First-principles data

vanadium iron boride VFe3B4 [P-4m2, tetragonal] by r²SCAN → largest atomic moment 2.18 μB, magnetisation 1.09 T, size of the spin polarisation at Fermi level 36 %, lead of parallel spins over the best other order 6 meV per magnetic atom
Ti16GdGe15O47N [P1, triclinic] by r2SCAN+U+rVV10 (remark: the magnetic order is undecided) → largest atomic moment 6.84 μB, magnetisation 0.08 T, lead of parallel spins over the best other order 0.0 meV per magnetic atom
EuF2 [Fm-3m] by r²SCAN (remark: the magnetic order is undecided) → largest atomic moment 6.78 μB, magnetisation 1.67 T, lead of parallel spins over the best other order 1 meV per magnetic atom
intermetallic LiCo2Al [I4/mmm, tetragonal] by r²SCAN → largest atomic moment 1.39 μB, magnetisation 0.63 T, size of the spin polarisation at Fermi level 0.00 %
tantalum niobium oxide TaNb2O6 [P-42_1m, tetragonal] by r²SCAN (remark: the magnetic order is undecided) → largest atomic moment 0.20 μB, magnetisation 0.00 T, size of the spin polarisation at Fermi level 0.00 %, lead of parallel spins over the best other order -1 meV per magnetic atom
CuGe7V8O32 [Cm, monoclinic] by r²SCAN → largest atomic moment 0.81 μB, magnetisation 0.00 T, lead of parallel spins over the best other order -14 meV per magnetic atom
Fe2(TeO3)3 (ferric tellurite) [P6_3/m, hexagonal] by r²SCAN → largest atomic moment 3.84 μB, magnetisation 0.00 T, lead of parallel spins over the best other order -26 meV per magnetic atom; vs expt.: Fe2(TeO3)3 (phase not stated): ordered moment 4.6 μB (for Fe, helical structure, plane normal along c, neutron diffraction)
copper nickel fluoride CuNiF6 [P-1, triclinic] by HSE06 → largest atomic moment 1.28 μB, magnetisation 0.13 T